crystal, symmetry, functional, remark, ΔEf [eV per atom]
orthorhombic HfZrO4, "Cmmm, orthorhombic", r²SCAN, -, -3.81
hexagonal Ta2VN3, "P-6, hexagonal", vdW-DF-cx, -, -1.49
Au2HfS3, Cc, PET-OMat-S (machine-learned potential), -, -0.68
rhombohedral SnGeTe2, "R-3m, rhombohedral", PBE, -, -0.17
rhombohedral Al4HfZrC5, "R3m, rhombohedral", PBE, doubtful: it includes the strain energy of another functional's geometry, -0.44
MoSn3S8, R-3m, PET-MAD-S 1.6 (machine-learned potential), -, -0.53
cubic antiperovskite Ca3GeO, "Pm-3m, cubic", SevenNet-0+D3(BJ) (machine-learned potential), -, -1.70
NaPdVF6, P31c, PBE+U, -, -2.57
hexagonal YRuB, "P-62m, hexagonal", PET-MAD-S 1.6 (machine-learned potential), -, -0.33
orthorhombic HfZrSn2O8, "Cmm2, orthorhombic", PBE, -, -2.50
hexagonal WHfS2Te2, "P-6m2, hexagonal", PET-OMAD-S (machine-learned potential), doubtful: it includes the strain energy of another functional's geometry, -0.63
monoclinic NbMoS4, "Cm, monoclinic", SevenNet-l3i5 (machine-learned potential), doubtful: it includes the strain energy of another functional's geometry, -0.93
InGa2As2Sb, P3m1, PET-OMat-S (machine-learned potential), -, -0.17
Nb2S2SeTe, P3m1, PBE+D3(BJ), -, -0.90
CsMnI3, P63/mmc, r2SCAN+rVV10, doubtful: it includes the strain energy of another functional's geometry, -1.48
cubic SrCaTiZrO6, "F-43m, cubic", r²SCAN, -, -3.49